- Pt4AgZn5(101) slab (P4/mmm, tetragonal), slab thickness = 8.4 Å: MS-PBEl (remark: doubtful: it includes the strain energy of another functional's geometry) E_surf 1.65 J/m2